Simulation summary

Co3Pd2Cu4H5 (I4/mmm) was studied in r²SCAN, where its largest atomic moment equals 1.60 μB, its magnetisation equals 0.00 T, its size of the spin polarisation at Fermi level equals 0.00 % and its lead of parallel spins over the best other order equals -117 meV per magnetic atom.
FeCo7 (No. 187) was studied in r²SCAN, where its largest atomic moment equals 2.87 μB, its magnetisation equals 2.03 T, its size of the spin polarisation at Fermi level equals 71 % and its lead of parallel spins over the best other order equals 139 meV per magnetic atom.
Within r²SCAN, V8Rh (No. 139) (remark: the magnetic order is undecided) is found to have a largest atomic moment of 0.09 μB, a magnetisation of 0.04 T, a size of the spin polarisation at Fermi level of 9 % and a lead of parallel spins over the best other order of 0.0 meV per magnetic atom.
Within r²SCAN, Hf2VN4 (No. 62) (remark: the magnetic order is undecided) is found to have a largest atomic moment of 0.71 μB, a magnetisation of 0.14 T, a size of the spin polarisation at Fermi level of 74 % and a lead of parallel spins over the best other order of 3 meV per magnetic atom.
Within r²SCAN, CaHfO (No. 8) is found to have a largest atomic moment of 0.19 μB, a magnetisation of 0.01 T and a size of the spin polarisation at Fermi level of 4 %.
DyV8O12 (No. 141) was studied in r²SCAN+U (remark: 4f moments left out), where its largest atomic moment equals 1.83 μB, its magnetisation equals 0.00 T and its lead of parallel spins over the best other order equals -55 meV per magnetic atom.
ZrTiVO6 (No. 14) was studied in r²SCAN+U, where its largest atomic moment equals 0.76 μB, its magnetisation equals 0.00 T and its lead of parallel spins over the best other order equals -0.8 meV per magnetic atom.
Within r²SCAN+rVV10, Nb3MnP4 (Amm2) is found to have a largest atomic moment of 3.28 μB, a magnetisation of 0.00 T, a size of the spin polarisation at Fermi level of 0.00 % and a lead of parallel spins over the best other order of -140 meV per magnetic atom.